Q: What does B2GP-PLYP-D3(BJ)//ωB97X-D3(BJ) give for the gas-phase reaction e + CdH → H⁺ + Cd + 2e (remark: not checked against measurements)?
A: The thermochemical threshold energy at 0 K is 14.19 eV.

Q: What does PBEsol give for the band of the O-H stretch of hydrogen-bonded OH bonded to Si (the higher in wavenumber of 2 such; 7 modes per cell) on α-quartz SiO2(0001) with 9.7 geminal silanols per nm² (1.4 nm² per periodic cell) (remark: not checked against measurements; rough, from few k-points)?
A: The infrared intensity (per cell, summed over both in-plane directions) is 6600 km/mol.